Simulation summary

rev-vdW-DF2 run on SiH3CH3 on the Si-terminated (110) surface of Mo5Si3 (remark: some starts fell apart, so it may be short-lived) finished: shortest Si-Mo distance (adsorbate Si, surface Mo) = 2.58 Å, shortest H-Mo distance (adsorbate H, surface Mo) = 1.79 Å, length of the C–H bond in the adsorbed state = 1.10 Å, length of the C–Si bond in the adsorbed state = 1.88 Å, longest intra-adsorbate Si-H bond length = 1.70 Å